The reaction Hf(NMe2)4 → C8H23HfN4* + H* (by C-H scission; Hf(NMe2)4 = tetrakis(dimethylamido)hafnium) at a full inhibitor layer of thiophene (bound by thiophene → C4H4S*; 2.5 per nm²), less one molecule per cell, on clean Ru(0001) surface (surface cell area 1.57 nm², p = 10 Pa) was studied in transition-state theory on optB88-vdW//r2SCAN+rVV10 (remark: not checked against measurements; with estimated vibrations), where its Arrhenius activation energy for reaction from the adsorbed state (250 °C) equals 0.52 eV, its log10(k/s⁻¹) from the adsorbed state at 250 °C equals 8.1, its common logarithm of the rate coefficient for the reverse process (per second) at 250 °C equals 5.2 and its log10 of the reaction probability per impingement at T = 250 °C equals -1.7. Within transition-state theory on rev-vdW-DF2//r2SCAN+rVV10, the reaction NH2* + OctSH → C8H17S* + NH3 (OctSH = 1-octanethiol) on amorphous Si3N4 with 4.3 NH2 and 4.3 NH per nm² (2.33 nm² cell, gas at 10 Pa) (remark: this method missed its lab check on sticking probabilities; its edge-sharing tetrahedra may be unusually reactive; one patch of a glass that a learned potential made; the slab has a lower form) is found to have an Arrhenius activation energy for reaction from the adsorbed state (250 °C) of 1.09 eV, a log10(k/s⁻¹) from the adsorbed state at 250 °C of 1.4, a common logarithm of the rate coefficient for the reverse process (per second) at 250 °C of 1.4 and a log10 of the reaction probability per impingement at T = 250 °C of -9.6. Within transition-state theory on ωB97M-V//r2SCAN+rVV10, the reaction O-[C5H13O2Si]* + RuCp2 → O-Ru(C5H5)* + [C5H13O2Si]C5H5 (RuCp2 = bis(cyclopentadienyl)ruthenium) at a full inhibitor layer of trimethoxy(propyl)silane (bound by Si(nPr)(OMe)3 + H* → SiC5H13O2* + CH4O; 2.8 per nm²) on amorphous SiO₂ with 4.1 OH/nm² (surface cell area 1.45 nm², p = 10 Pa) (remark: not checked against measurements; from a constrained structure, not a true saddle; one patch of a glass that a learned potential made; the slab has a lower form; with estimated vibrations) is found to have an Arrhenius activation energy for reaction from the adsorbed state (250 °C) of 5.26 eV, a log10(k/s⁻¹) from the adsorbed state at 250 °C of -39.1 and a log10 of the reaction probability per impingement at T = 250 °C of -51.0. The reaction Hf(NMe2)4 → HfC8H24N4(H)* (in which the surface's O-H bond parts, with what it took from the surface in brackets; Hf(NMe2)4 = tetrakis(dimethylamido)hafnium) at a full inhibitor layer of hexanethiol (bound by HexSH + OH* → C6H13S* + H2O; 4.2 per nm²) on amorphous HfO₂ with 6.7 OH/nm² (surface cell area 1.19 nm², p = 10 Pa) was studied in transition-state theory on rev-vdW-DF2//r2SCAN+rVV10 (remark: not checked against measurements; one patch of a glass that a learned potential made; with estimated vibrations), where its Arrhenius activation energy for reaction from the adsorbed state (250 °C) equals 2.04 eV, its log10(k/s⁻¹) from the adsorbed state at 250 °C equals -12.4 and its log10 of the site-normalized forward reaction rate in s⁻¹ at 250 °C, treating the reaction as irreversible equals -22.5. Within transition-state theory on rev-vdW-DF2//r2SCAN+rVV10, the reaction EtI → C2H5* + I* (EtI = iodoethane) on clean W(110) surface (surface cell area 1.13 nm², p = 10 Pa) (remark: this method missed its lab check on sticking probabilities; with estimated vibrations) is found to have an Arrhenius activation energy for reaction from the adsorbed state (250 °C) of 0.17 eV, a log10(k/s⁻¹) from the adsorbed state at 250 °C of 12.0, a common logarithm of the rate coefficient for the reverse process (per second) at 250 °C of -6.6 and a log10 of the reaction probability per impingement at T = 250 °C of 0.0. The reaction Hf(NMe2)4 → C8H23HfN4* + H* (by C-H scission; Hf(NMe2)4 = tetrakis(dimethylamido)hafnium) at a full inhibitor layer of butyl(dimethylamino)dimethylsilane (bound by SiMe2(nBu)(NMe2) → SiC8H20N* + ½ H2; 1.3 per nm²) on clean Cu(111) surface (surface cell area 1.48 nm², p = 10 Pa) was studied in transition-state theory on r2SCAN+rVV10 (remark: not checked against measurements; with estimated vibrations), where its Arrhenius activation energy for reaction from the adsorbed state (250 °C) equals 1.33 eV, its log10 of the first-order pre-exponential factor for reaction of the adsorbed species in s⁻¹ at 250 °C equals 9.9, its log10(k/s⁻¹) from the adsorbed state at 250 °C equals -3.0, its common logarithm of the rate coefficient for the reverse process (per second) at 250 °C equals 8.3 and its log10 of the reaction probability per impingement at T = 250 °C equals -14.6. Within transition-state theory on r2SCAN+rVV10, the reaction Ru(C6H6)(chd) → Ru(C6H6)* + chd (Ru(C6H6)(chd) = (benzene)(1,3-cyclohexadiene)ruthenium) on amorphous WO₃ with 4.1 × 10¹⁴ OH/cm² (model of W native oxide) (surface cell area 1.46 nm², p = 10 Pa) (remark: this method missed its lab check on sticking probabilities; a lower path may exist; from a constrained structure, not a true saddle; its electronic state is in doubt; may be too low, as electrons probably enter the slab's coarsely sampled conduction band; one patch of a glass that a learned potential made; with estimated vibrations) is found to have an Arrhenius activation energy for reaction from the adsorbed state (250 °C) of 1.61 eV, a log10 of the first-order pre-exponential factor for reaction of the adsorbed species in s⁻¹ at 250 °C of 12.7, a log10(k/s⁻¹) from the adsorbed state at 250 °C of -2.8 and a log10 of the reaction probability per impingement at T = 250 °C of -12.6. Within transition-state theory on optB88-vdW//r2SCAN+rVV10, the reaction O-H* + Ru(tmm)(CO)3 → O-Ru(CO)3(tmm·H)* (Ru(tmm)(CO)3 = tricarbonyl(trimethylenemethane)ruthenium) at a full inhibitor layer of (dimethylamino)trimethylsilane (bound by SiMe3(NMe2) + H* → SiC3H9* + C2H7N; 2.7 per nm²), less one molecule per cell, on amorphous Al2O3 with 7.2 OH per nm² (1.11 nm² cell, gas at 10 Pa) (remark: not checked against measurements; one patch of a glass that a learned potential made; the slab has a lower form; with estimated vibrations) is found to have an Arrhenius activation energy for reaction from the adsorbed state (250 °C) of 1.23 eV, a log10(k/s⁻¹) from the adsorbed state at 250 °C of 0.5, a common logarithm of the rate coefficient for the reverse process (per second) at 250 °C of 3.1 and a log10 of the site-normalized forward reaction rate in s⁻¹ at 250 °C, treating the reaction as irreversible of -4.8. The reaction Ru(tmm)(CO)3 → Ru(tmm)(CO)2* + CO (Ru(tmm)(CO)3 = tricarbonyl(trimethylenemethane)ruthenium) on amorphous Si₂N₂O surface model with NH₂, OH and NH groups at respective areal densities of 1.7, 3.4 and 3.4 nm⁻² (surface cell area 1.18 nm², p = 10 Pa) was studied in transition-state theory on ωB97M-V//r2SCAN+rVV10 (remark: r2SCAN+rVV10 missed its lab check on sticking probabilities; its edge-sharing tetrahedra may be unusually reactive; one patch of a glass that a learned potential made; the slab has a lower form; with estimated vibrations), where its Arrhenius activation energy for reaction from the adsorbed state (250 °C) equals 1.64 eV, its log10(k/s⁻¹) from the adsorbed state at 250 °C equals -2.4, its common logarithm of the rate coefficient for the reverse process (per second) at 250 °C equals 7.3 and its log10 of the reaction probability per impingement at T = 250 °C equals -13.2. Within transition-state theory on optB88-vdW//r2SCAN+rVV10, the reaction aniline → NHPh* + H* (by N-H scission, opening one of the surface's Si-Si bonds) on Si(100)-(2×1), with one NH2 and one H on each dimer, and every NH2 on the same side of the row (1.18 nm² cell, gas at 10 Pa) (remark: r2SCAN+rVV10 missed its lab check on sticking probabilities; the saddle covers only part of the step) is found to have an Arrhenius activation energy for reaction from the adsorbed state (250 °C) of 1.18 eV, a log10(k/s⁻¹) from the adsorbed state at 250 °C of -0.2, a common logarithm of the rate coefficient for the reverse process (per second) at 250 °C of -0.3 and a log10 of the site-normalized forward reaction rate in s⁻¹ at 250 °C, treating the reaction as irreversible of -6.4. The reaction C3H9OSi* + H2O → C3H10OSi + OH* at a full inhibitor layer of (dimethylamino)trimethylsilane (bound by SiMe3(NMe2) + H* → SiC3H9* + C2H7N; 2.7 per nm²) on amorphous MoO3 with 4.1 OH per nm² (a model of molybdenum's native oxide) (1.46 nm² cell, gas at 10 Pa) was studied in transition-state theory on ωB97M-V//r2SCAN+rVV10 (remark: r2SCAN+rVV10 missed its lab check on layers' densities and losses; a higher saddle may lie on the way; one patch of a glass that a learned potential made), where its Arrhenius activation energy for reaction from the adsorbed state (250 °C) equals 0.53 eV, its log10(k/s⁻¹) from the adsorbed state at 250 °C equals 6.8, its common logarithm of the rate coefficient for the reverse process (per second) at 250 °C equals 10.5 and its log10 of the reaction probability per impingement at T = 250 °C equals -6.1. The reaction HfI4 → HfI3* + I* (with one of the surface's OH pulled off it and onto the Hf in the product's settled form) on OH-covered Cu₂O(100) (5.6 bridging OH per nm²), a model for native Cu oxide (surface cell area 1.43 nm², p = 10 Pa) was studied in transition-state theory on rev-vdW-DF2//r2SCAN+rVV10 (remark: this method missed its lab check on sticking probabilities; a lower path may exist; includes a rearrangement of the surface; the saddle covers only part of the step), where its Arrhenius activation energy for reaction from the adsorbed state (250 °C) equals 0.48 eV and its log10(k/s⁻¹) from the adsorbed state at 250 °C equals 7.8.